| crystal | theory | remark | work of separation [J/m²] |
|---|---|---|---|
| C2/m BaBiO3(111) covered by Pm-3m MgPd(110) | r²SCAN+rVV10 | this method failed a lab check: work of separation | 2.35 |